First-principles data

Crystal & Space group & Case & Functional & Result \\
\hline
SrSeO$_3$ & No. 11 & - & r2SCAN & percent change of axes for 1 percent of volume (a) 0.23; percent change of axes for 1 percent of volume (b) 0.33; percent change of axes for 1 percent of volume (c) 0.53 \\
smithsonite (ZnCO3) & R-3c & holes & HSE06+SOC & Seebeck coefficient at 600 K (doping 1e+18 per cm³) 806 μV/K; Seebeck coefficient at 600 K (doping 1e+19 per cm³) 607 μV/K; Seebeck coefficient at 600 K (doping 1e+20 per cm³) 410 μV/K; Seebeck coefficient at 600 K (doping 1e+21 per cm³) 215 μV/K \\
Sr2ScGaSe5 & Cmc21 & - & r²SCAN and r²SCAN+rVV10 & electronic permittivity 6.36; ionic permittivity 7.78; refractive index 2.52; birefringence 0.134; reflectance below the gap 0.187; electronic polarisability 35.2 Å³ per formula unit \\
Sb$_4$As$_2$Se$_3$ & No. 12 & - & r²SCAN+rVV10 & theoretical band gap with spin-orbit coupling 0.00 eV \\